Task: estimate the one-shot HSE06 on r²SCAN+rVV10 orbitals and geometries result for a vacuum-separated Hf$_{0.5}$Zr$_{0.5}$O$_2$ (101) slab containing 8 cation planes and constructed from the non-centrosymmetric orthorhombic structure (space group Pca2_1) (c as the polar axis, Hf layers alternating with Zr layers, each surface carrying 3 adsorbed HF per 37 Å²) (remark: not checked against measurements; it may have no barrier to the lower form; sensitive to the arrangement of H; only metastable; the k-mesh can miss a band edge).
Answer: ionization energy at the positive polar face 6.18 eV, IP (P⁻ surface) 8.67 eV, electron affinity of the positive polar surface 1.56 eV, χ (P⁻ surface) 4.04 eV and computed band gap (counting any surface states) 4.62 eV